First-principles data

clean RuAl(110) slab, surface Ru atom (bonded to H, 6 Al and 4 Ru; level with the adsorbate-free surface's top heavy atom; one of 2 alike) beside intact adsorbed ZrCp(NMe2)3, surface concentration Γ = 1.00 nm⁻² by RPBE ΔSCF on r²SCAN+rVV10 geometries (remark: its lab check passed, but had no case like this) -> core-level Ru 3d5/2 binding-energy shift (relative to the substrate's own line) -0.15 eV